[Meep, on r2SCAN] tetragonal VMo4Si3 [#140]: WGP extinction ratio at 365 nm = 37.2 dB, wire-grid polarizer transmittance at 365 nm = 65 %
[Meep, on r2SCAN] CaNi4Sb2 [I4/mcm]: WGP extinction ratio at 365 nm = 23.4 dB, wire-grid polarizer transmittance at 365 nm = 65 %
[Meep, on r2SCAN with the gap of HSE06] rock salt YN [#225]: WGP extinction ratio at 365 nm = 11.3 dB, wire-grid polarizer transmittance at 365 nm = 76 %
[Meep, on r2SCAN+U with the gap of HSE06] orthorhombic SrV2O5 [#59]: WGP extinction ratio at 365 nm = 0.6 dB, wire-grid polarizer transmittance at 365 nm = 95 %
[Meep, on r2SCAN] MgZr3N4 [I4/mmm]: WGP extinction ratio at 365 nm = 6.3 dB, wire-grid polarizer transmittance at 365 nm = 78 %
[Meep, on r2SCAN+D4] orthorhombic ordered SbTe0.5Se2.5 [#63]: WGP extinction ratio at 365 nm = 25.4 dB, wire-grid polarizer transmittance at 365 nm = 65 %
[Meep, on r2SCAN with the gap of VASP's r2SCAN] monoclinic Ba4NdIr3O12 [#12], gap: own, wavelength: 365, period: 100, width: 30, height: 150: WGP extinction ratio at 365 nm = 3.6 dB, wire-grid polarizer transmittance at 365 nm = 86 %
[Meep, on r2SCAN] hexagonal Hf2Te [#194]: WGP extinction ratio at 365 nm = 37.7 dB, wire-grid polarizer transmittance at 365 nm = 64 %
[Meep, on r2SCAN] AgCdCr4Se8 [F-43m]: WGP extinction ratio at 365 nm = 22.3 dB, wire-grid polarizer transmittance at 365 nm = 68 %
[Meep, on r2SCAN] Pd13Te2 [P-1]: WGP extinction ratio at 365 nm = 22.8 dB, wire-grid polarizer transmittance at 365 nm = 66 %
[Meep, on r2SCAN+U with the gap of HSE06] orthorhombic La4Co3O9 [#62]: WGP extinction ratio at 365 nm = 0.1 dB, wire-grid polarizer transmittance at 365 nm = 96 %
[Meep, on r2SCAN+U with the gap of VASP's G₀W₀@r2SCAN] pseudobrookite Fe2TiO5, gap: G0W0, wavelength: 365, period: 100, width: 30, height: 150: WGP extinction ratio at 365 nm = 8.2 dB, wire-grid polarizer transmittance at 365 nm = 83 %
[Meep, on r2SCAN+U with the gap of HSE06] rhombohedral BiFeO3: WGP extinction ratio at 365 nm = 2.1 dB, wire-grid polarizer transmittance at 365 nm = 94 %
[Meep, on r2SCAN+U with the gap of HSE06] Na2MnO3 [C2/m]: WGP extinction ratio at 365 nm = 0.3 dB, wire-grid polarizer transmittance at 365 nm = 96 %
[Meep, on r2SCAN] orthorhombic TaNiB [#63]: WGP extinction ratio at 365 nm = 38.9 dB, wire-grid polarizer transmittance at 365 nm = 64 %
[Meep, on r2SCAN] monoclinic Ti8C4N3 [#12]: WGP extinction ratio at 365 nm = 29.8 dB, wire-grid polarizer transmittance at 365 nm = 65 %
[Meep, on r2SCAN+U with the gap of HSE06] monoclinic IrV3O9 [#15]: WGP extinction ratio at 365 nm = 10.4 dB, wire-grid polarizer transmittance at 365 nm = 69 %
[Meep, on r2SCAN] Heusler Ni2NbGa [#225]: WGP extinction ratio at 365 nm = 45.4 dB, wire-grid polarizer transmittance at 365 nm = 61 %
[Meep, on r2SCAN] cubic Cu7Al [#225]: WGP extinction ratio at 365 nm = 21.4 dB, wire-grid polarizer transmittance at 365 nm = 64 %
[Meep, on r2SCAN+rVV10] CaPdSn [Pnma]: WGP extinction ratio at 365 nm = 19.1 dB, wire-grid polarizer transmittance at 365 nm = 63 %
[Meep, on r2SCAN+rVV10 with the gap of HSE06] tetragonal CrO(PO4) [#85]: WGP extinction ratio at 365 nm = 1.1 dB, wire-grid polarizer transmittance at 365 nm = 94 %
[Meep, on r2SCAN+U with the gap of HSE06] monoclinic NaNi(SO4)F [#15]: WGP extinction ratio at 365 nm = 0.0 dB, wire-grid polarizer transmittance at 365 nm = 96 %
[Meep, on r2SCAN] TiCo6Ni [Fm-3m]: WGP extinction ratio at 365 nm = 31.9 dB, wire-grid polarizer transmittance at 365 nm = 67 %
[Meep, on r2SCAN with the gap of HSE06] rhombohedral Ba3Mn2O8 [#166]: WGP extinction ratio at 365 nm = 0.1 dB, wire-grid polarizer transmittance at 365 nm = 96 %